r²SCAN with HSE06 band edges gives a ruthenium substitutional on lead (Ru_Pb) in tetragonal perovskite lead titanium oxide (remark: less sure for a partly filled d or f shell; the host's gap is unsure) a (4+/+) CTL above the VBM of 0.68 eV, a (4+/+) CTL below the CBM of 2.38 eV, a (+/0) CTL above the VBM of 1.49 eV and a (+/0) CTL below the CBM of 1.56 eV.
G₀W₀@r²SCAN + r²SCAN relaxation energies predicts that As on Ga's site in GaAl7N8 (space group Cm) (an ordered alloy) (remark: the host's gap may be too narrow; not converged with the cell's size; not checked against measurements) has a (2+/0) CTL above the VBM of 3.49 eV.
r²SCAN+rVV10 predicts that a vacancy of Se beside a vacancy of Se across the layer in free-standing monolayer 2H-MoSe2 (remark: such values missed their lab check) has a (0/-) CTL above the VBM of 1.30 eV, a (0/-) CTL below the CBM of 0.27 eV and a charge-state transition energy E(0/-1) on the absolute vacuum scale of -4.28 eV.
DD-r²SCAN gives the vacancy–titanium complex (V_C–Ti_Si) in 4H-carborundum (hk configuration, C(h) and Si(k) sites, total magnetic moment 1 μ_B for q = -1 and 0 μ_B for q = -2) a (-/2-) CTL above the VBM of 2.60 eV and a (-/2-) CTL below the CBM of 0.90 eV.
HSE06 gives indium adatom on free-standing single-layer 1T-SnS2 (remark: depends on the cell's size; the carrier is lower when delocalised; such values missed their lab check) a (0/-) CTL above the VBM of 2.74 eV, a (0/-) CTL below the CBM of -0.22 eV and a charge-state transition energy E(0/-1) on the absolute vacuum scale of -4.70 eV.
r²SCAN+rVV10 with HSE06 band edges predicts that interstitial Ta in α-SnO (space group P4/nmm) (remark: an unsure finite-size correction; a lower state may be missing; spin-orbit coupling matters here, and is left out; less sure for a partly filled d or f shell; a charge may not be stable; this method missed its lab check) has a (2+/+) CTL above the VBM of 0.13 eV, a (2+/+) CTL below the CBM of 0.14 eV, a (+/0) CTL above the VBM of 0.22 eV and a (+/0) CTL below the CBM of 0.05 eV.
r²SCAN predicts that N on O's site in amorphous In-Zn oxide (In:Zn = 1:1) (at an O site originally bonded to Zn at 1.95 Å, In at 2.05 Å, In at 2.11 Å) (remark: a learned potential made the glass; not checked against measurements, and a related check on crystals missed; one site in one model) has a (+/-) CTL above the VBM of 0.88 eV.
HSE06 gives interstitial Cu in monoclinic HfO2 (space group P21/c) (net spin 0 μB at charge +1 and 1 μB at charge 0) (remark: one charge is never the lowest (negative U)) a (+/0) CTL above the VBM of 5.01 eV and a (+/0) CTL below the CBM of 0.71 eV.
r²SCAN+rVV10 + SOC gives W-substitutional Pd in freestanding ML 2H-WSe2 (remark: such values missed their lab check) a (-/2-) CTL above the VBM of 1.86 eV, a (-/2-) CTL below the CBM of -0.45 eV and a charge-state transition energy E(-1/-2) on the absolute vacuum scale of -3.23 eV.
HSE06 predicts that interstitial O in amorphous In2O3 (at a site where it rests at charge 0 as a peroxide ion, with O bonded to In at 2.22 Å, In at 2.28 Å, In at 2.34 Å, and O bonded to In at 2.15 Å, In at 2.51 Å) (remark: a learned potential made the glass; not checked against measurements, and a related check on crystals missed; one site in one model) has a (0/2-) CTL above the VBM of 1.58 eV.
r²SCAN predicts that a gold substitutional on indium (Au_In) in indium(III) phosphide (InP) (total magnetic moment 2 μB for q = 0 and 1 μB for q = -1) (remark: the spin is unsure; this method missed its lab check) has a (0/-) CTL above the VBM of 0.36 eV and a (0/-) CTL below the CBM of 0.67 eV.
HSE06 predicts that manganese in an interstitial position (Mn_i) in hexagonal boron nitride (remark: a lower state may be missing; less sure for a partly filled d or f shell; a charge may not be stable; the host's gap may be too narrow; this method missed its lab check) has a (0/-) CTL above the VBM of 5.46 eV and a (0/-) CTL below the CBM of 0.05 eV.
dielectric-dependent range-separated hybrid r²SCAN gives Sn on Mo's site in free-standing monolayer 2H-MoS2 (remark: such values missed their lab check) a (+/0) CTL above the VBM of 0.68 eV, a (+/0) CTL below the CBM of 2.08 eV, a charge-state transition energy E(+1/0) on the absolute vacuum scale of -5.98 eV, a (0/-) CTL above the VBM of 1.54 eV, a (0/-) CTL below the CBM of 1.21 eV and a charge-state transition energy E(0/-1) on the absolute vacuum scale of -5.12 eV.
HISS predicts that a lead substitutional on silicon (Pb_Si) in quartz (silicon dioxide) (space group P3221) (total magnetic moment 0 μB for q = 0 and 1 μB for q = -1) (remark: this method missed its lab check) has a (0/-) CTL above the VBM of 5.60 eV and a (0/-) CTL below the CBM of 3.38 eV.
dielectric-dependent range-separated hybrid r²SCAN gives Cr on Hf's site in free-standing monolayer 1T-HfS2 (remark: such values missed their lab check) a (+/-) CTL above the VBM of 0.62 eV, a (+/-) CTL below the CBM of 2.44 eV and a charge-state transition energy E(+1/-1) on the absolute vacuum scale of -6.88 eV.
HSE06 predicts that a magnesium substitutional on aluminum (Mg_Al) in rhombohedral perovskite lanthanum aluminum oxide (most stable geometry for each charge state) (remark: not checked against measurements) has a (0/-) CTL above the VBM of 0.29 eV.